Computed values

* orthorhombic TaWMo(010) slab (space group #42), 4.6 Å film: PBE surface energy γ 2.76 J/m^2
* MoVS3Te (space group Pm): r2SCAN net spin moment 0.12 μB/atom
* hexagonal ordered GaSe0.5S0.5 (space group #187), point defect F_i⁰, 32-atom cell: PBE+D3(BJ) calculated widest DOS gap near the Fermi level E_F 1.173 eV, calculated E_LUMO − E_HOMO 0.000 eV
* tetragonal Ti2AuCu (space group #99): PBEsol lattice parameter a 3.192 Å, length of lattice vector c 5.933 Å, mass per unit volume 9.783 g/cc, average nearest-neighbor distance 2.660 Å, closest atom–atom distance 2.618 Å
* monoclinic Sn2CdSeTe2 (space group #11): MACE-MPA-0 (machine-learned potential) atomic volume 29.7 Å^3/atom
* cubic Rb2PtI6 (space group #225), point defect O_i⁰, 36-atom cell, from the pure elements: LDA (remark: doubtful: it includes the strain energy of another functional's geometry) E_f 1.50 eV
* cubic InN: AM05 Hill-averaged shear modulus G_H 53.79 GPa, polycrystalline Young's modulus (Hill) 142.2 GPa, C11 171.1 GPa, C12 113.3 GPa, C44 81.48 GPa, ν_VRH 0.321
* SiS2 (space group Pa-3), (001) surface, 11.4 Å film: HSE06 (remark: doubtful: the cells may differ in a second way, such as a distortion that only some of them made, so their differences needn't come from the stated change) calculated direct band gap 3.137 eV
* monoclinic ordered Sn0.25Si0.75 (space group #11), point defect Bi_Sn, 1 in 8: r2SCAN N(E) within ~0.4 eV of E_F 0.194 states/eV per atom
* tetragonal InP (space group #129): MACE-MPA-0 (machine-learned potential) (remark: doubtful: it includes the strain energy of another functional's geometry) heat of formation 0.16 eV/atom [observed: InP (F-43m): formation enthalpy = -88.7 kJ/mol (298 K)]
* cubic Rb3NaMg4F12 (space group #229): PBE lattice parameter a 8.176 Å
* cubic AgTe3 (space group #229): PBE (remark: doubtful: it includes the strain energy of another functional's geometry) heat of formation 0.00 eV/atom
* tetragonal ordered Sn0.125Ge0.125Si0.75 (space group #111), point defect Sb_Ge, 1 in 4: PET-MAD-S 1.6 (machine-learned potential) substitution energy E_sub 0.57 eV
* Pb5S4Se (space group R-3m), (11-20) surface, 4.2 Å film: PBEsol average nearest-neighbor distance 2.705 Å, z_max − z_min of the slab's atomic positions 2.051 Å, closest atom–atom distance 2.689 Å
* YAlO3, (11-20) film, about 11 Å thick (on the ordered crystal's own axes), with Se for the outermost O: revTPSS electron affinity 4.31 eV
* trigonal Ni2AuIn2(11-20) slab (space group #156), 4.3 Å film: r2SCAN (remark: doubtful: it includes the strain energy of another functional's geometry) surface energy γ 1.05 J/m^2
* rock-salt TaC (space group Fm-3m): PET-OMat-S (machine-learned potential) heat of formation -0.64 eV/atom [observed: formation enthalpy = -143.09 kJ/mol (298 K)]
* orthorhombic Ta2NbN3 (space group #46): MACE-MPA-0 (machine-learned potential) heat of formation -1.02 eV/atom
* rutile-type RuO2, point defect Sb_Ru, 1 in 8: r2SCAN (remark: doubtful: it includes the strain energy of another functional's geometry) substitution energy E_sub -0.96 eV
* Ga3AsP2O12 (space group C2): LDA m_e* 0.58 m₀
* Pd5CdAs (space group P4/mmm): PBEsol N(E) within ~0.4 eV of E_F 0.377 states/eV per atom
* cubic Ge3N4 (space group #220): LAK calculated widest DOS gap near the Fermi level E_F 2.757 eV, calculated E_LUMO − E_HOMO 2.757 eV
* In2SbP (space group P3m1): PBE lattice parameter a 4.439 Å, length of lattice vector c 7.332 Å, mass per unit volume 5.075 g/cc, average nearest-neighbor distance 2.661 Å, mean interatomic distance between antimony and its 4 nearest neighbouring atoms 2.815 Å
* tetragonal Ti2Fe4SnC (space group #123): RPBE N(E) within ~0.4 eV of E_F 0.518 states/eV per atom
* AlSb (space group I-4m2), (100) surface, 5.5 Å film: LDA (remark: doubtful: it includes the strain energy of another functional's geometry) surface energy γ 0.43 J/m^2
* orthorhombic ordered GaP0.5As0.5 (space group #31): PBEsol bulk elastic modulus 77 GPa
* orthorhombic MoPAs(010) slab (space group #36), 5.8 Å film: PBEsol calculated electronic band gap 0.00 eV
* rutile TiO2 (space group #136), point defect N_i⁰, 24-atom cell: PBE net μ_spin per cell 1 μB, largest on-site spin moment 0.409 μB
* orthorhombic CsCNS(100) slab (space group #62), 15.9 Å film: LDA calculated direct band gap 4.082 eV
* orthorhombic SnSi2CGe2 (space group #44): PET-MAD-S 1.6 (machine-learned potential) (remark: without LO-TO splitting) maximum zone-center phonon frequency (no LO-TO splitting) 764 cm-1
* monoclinic Ni3Al4(001) slab (space group #12), 4.6 Å film: PBE surface energy γ 1.28 J/m^2
* tetragonal LaCuOSe(100) slab (space group #129), 4.0 Å film: r2SCAN+D4 calculated electronic band gap 1.41 eV [observed: bulk LaCuOSe (tetragonal, P4/nmm): band gap = 2.82 eV (direct)]